## Y2Fe2O3S3 (space group P-4m2)
PBEsol results
ρ: 4.850 g/cm^3
average nearest-neighbor distance: 2.133 angstrom
a-axis length: 3.625 angstrom
length of lattice vector c: 11.30 angstrom
⟨dNN⟩ (Fe site, 5-fold coordination): 2.017 angstrom

## SiC3 (space group R3m)
GFN1-xTB (tight binding) results
theoretical VBM–CBM gap: 2.10 eV